Computed values

crystal & symmetry & case & functional & (131) surface energy (lowest-energy termination) [J/m²] & electron work function ϕ of the (131) facet in its energetically favoured termination [eV] \\
\hline
Mn₅Pd & Cmmm, #65 & face: (1 3 1) & r2SCAN & 1.68 & 4.29 \\
GdTl₂ & Cmmm, #65 & face: (1 3 1) & r2SCAN & 0.66 & 3.83 \\